## Cu4PdSr in P-6m2, no. 187, biaxially strained by -0.75% in the (0001) plane
r2SCAN meta-GGA results
strain normal to the (0001) plane: 0.612 %

## F2HTl in R-3m, no. 166
SevenNet-0 (machine-learned potential) results
lowest optical phonon at the zone centre (negative if imaginary): 87.22 cm⁻¹

## Ag3Al3Cu in R3m, no. 160
DFT (PBEsol) results
density of states within about 0.2 eV of the Fermi level: 0.314 states/eV per atom

## Cu3Rh in P63/mmc
SG4 results
calculated band gap: 0.00 eV